formula & space group & system & method & remark & result \\
\hline
O$_2$ adsorbed on the bare (111) facet of Al & - & coverage 0.91 per nm², reacted: split into 2 × O (on Al), 1 O-O bond opened & vdW-DF2 & the same calculation in r2SCAN+rVV10 missed its lab check & reactive adsorption energy from the gas (negative if exothermic) -9.64 eV \\
TiN(111), with a full layer of O in the places of the next N, and H on one O in three & - & reaction Mo(cht)(CO)3 → Mo(cht)(CO)2* + CO (Mo(cht)(CO)3 = tricarbonyl(cycloheptatriene)molybdenum), 0.93 nm² cell & r²SCAN+rVV10 & - & r(Mo–O) for the bond formed, product structure 2.33 angstrom \\
a-In–Ga–Zn–O with cation ratio In:Ga:Zn = 5:1:6 & - & O atom (bonded to 2 In, 1 Ga and 1 Zn at 1.83 to 2.43 Å), defect-free, quenched sample 2 & r²SCAN with semicore states & such values missed their lab check; a learned potential made the glass & nuclear quadrupole coupling constant C_Q of ¹⁷O 3.57 MHz \\
α-quartz silicon(IV) oxide & P3$_2$21, no. 154 & defect pair of the oxygen vacancy and a substitutional sulfur impurity at the oxygen site, net spin 1 μB at charge +1 and 0 μB at charge 0, in a metastable form at charge +1 & DD-r²SCAN & one charge is never the lowest (negative U); such values missed their lab check & vertical transition energy for radiative electron capture, initial charge state +1 6.10 eV; vertical defect-to-conduction-band transition energy, initial charge 0 8.41 eV; vertical emission energy for radiative hole capture at charge state 0 2.17 eV; vertical photoionisation energy for hole release from charge state +1 4.48 eV \\
cleavage of the N,N'-dimethylacetamidinate ligand from AlH$_2$(Me-amd) adsorbed on Cu(111) (both fragments remaining adsorbed) & - & Me-amd: N,N'-dimethylacetamidinate & optB88-vdW//rev-vdW-DF2 & the same calculation in rev-vdW-DF2 missed its lab check; DFT didn't follow the whole path; a reactant or product has no intact minimum & apparent activation energy relative to the gas-phase reactant -0.53 eV \\
the Σ19 (32-50)[0001] symmetric tilt grain boundary in hcp Ru & - & - & r²SCAN + Landauer transport & this method missed its lab check; a lower structure may exist & resistance-area product 0.409 fΩ m²; 1 − T̄ (T̄ = mean electron transmission probability) 37.6 %; area-normalised Landauer conductance, G/A 0.9185 ×10¹⁵ S/m² \\
isolated slab with 8 metal-atom layers built from bulk P21/c Hf$_{0.5}$Zr$_{0.5}$O$_2$ in the ($\bar{1}$01) orientation & - & Hf and Zr in alternate planes, at -1.5% biaxial strain, bare & LDA on r²SCAN+rVV10 geometries & not checked against measurements & γ$_{surf}$ (mean of both faces, relative to the equally strained crystal) 1.67 J m-2; energy with respect to strain-free monoclinic bulk (P21/c) 439.5 meV per cation; bulk energy change from the unstrained monoclinic (P21/c) phase to the parent crystal at the slab's strain -4.3 meV per cation; size of the vacuum-level shift from one face to the other 0.00 eV \\
reaction of [Au(H$_2$O)$_4$]³⁺ with C$_6$H$_4$N$_3$⁻ in water to give [Au(C$_6$H$_5$N$_3$)(OH)(H$_2$O)$_2$]²⁺ and H$_2$O & - & ligand, in any protonation state: benzotriazole & ωB97M-V/SMD//B3LYP-D4 with 12 explicit outer waters & this method missed its lab check; the method's mean absolute error on like measurements is 1.8 log units & log K for binding at 25 °C 19.7; standard Gibbs energy of reaction (Δ$_r$G°) at 25 °C -112.7 kJ mol⁻¹ \\
monoclinic hafnium(IV) oxide & P2$_1$/c, no. 14 & defect pair of hydrogen at an interstitial site and a substitutional tin impurity at the hafnium site, charge +1, C1 symmetry, local vibrational mode: the 2nd highest of 2, a bend or wag of H across its bond to O & r2SCAN & - & harmonic frequency 986 cm-1; harmonic vibrational frequency with ¹⁸O substituted for ¹⁶O at an O site 0.98 Å from the defect H atom 983 cm-1 \\
adsorbate-free (111) surface of CoSi$_2$ with Si/Co/Si as its top three atomic layers & - & intact adsorbed HI, coverage 0.91 per nm² & r²SCAN on r²SCAN+rVV10 geometries & at best metastable, as a reacted form is lower & Φ_(surface+adsorbate) 4.63 eV \\
layered hexagonal GaN doped with 8.33 cat% Y, held flat & - & clamped to the wurtzite phase's (0001) plane at +3% biaxial strain, one quasi-random Ga44Y4N48 cell & HSE06 on r²SCAN+rVV10 geometries & not checked against measurements & total energy difference with respect to the wurtzite-phase film 381.5 meV per formula unit \\
gaseous InH3⁻ & - & doublet, anion of: indium trihydride & ωB97X-D3(BJ) & - & Hirshfeld charge on In -0.29 e; q$_{Hirshfeld}$ per H atom -0.24 e; In Hirshfeld spin population 0.85; Hirshfeld spin population per H atom 0.05 \\
the gas-phase dissociative electron attachment e⁻ + InH2(OiPr) → InH2⁻ + OiPr & - & - & B2GP-PLYP-D3(BJ)//ωB97X-D3(BJ) & not checked against measurements & thermodynamic energy threshold E$_{thr}$ at 0 K 2.16 eV \\
gallium zinc oxide (amorphous, 5 Ga per 1 Zn) & - & O atom (bonded to 2 Ga and 1 Zn at 1.79 to 1.93 Å), defect-free, quenched sample 1 & r²SCAN with semicore states & such values missed their lab check; a learned potential made the glass & nuclear quadrupole coupling constant C_Q of ¹⁷O 4.52 MHz \\
V_O near the SiO$_2$/Si$_{0.75}$Ge$_{0.25}$(110) interface, Si$_{0.75}$Ge$_{0.25}$ strained to Si & - & 5.5 Å into the amorphous SiO2 from interface 2, at a site bonded to 2 Si & TASK & one site in one model; one charge is only metastable; the same calculation in HSE06 missed its lab check & +1/0 trap level above the Si$_{0.75}$Ge$_{0.25}$ valence band edge -2.08 eV \\
loss of one H atom from adsorbed CH$_2$CC to the Mo(110) surface, leaving CHCC* and H* & - & - & rev-vdW-DF2 & - & C-H bond length in the transition state (breaking bond) 1.44 angstrom; absolute value of the transition-state imaginary frequency, frozen slab 947 cm-1; net Bader charge of the adsorbate at the transition state -1.73 e; zero-point vibrational energy correction to the forward reaction barrier -0.16 eV \\